compound & case & method & remark & log10 per-bond rate (s⁻¹, equilibrated with 1 bar of gas, 400 °C) & log10 per-bond rate (s⁻¹, equilibrated with 1 bar of gas, 900 °C) \\
\hline
ZnSnO3 (amorphous) & reaction Zn-O + H2O → Zn-OH + H-O of one molecule with one Zn-O bond, at one 2 Å bond picked for a low transition state, with the attacked Zn bonded to 4 O, and the leaving O to 2 Zn and 1 Sn at angles of 97° and 125° to the bond & transition-state theory on r2SCAN+rVV10 & not checked against measurements; a learned potential made the glass; other bonds change too; the search is unsure in glasses with a metal; includes a lasting rearrangement of the glass; no tunnelling or back reaction & 2.9 & 3.3 \\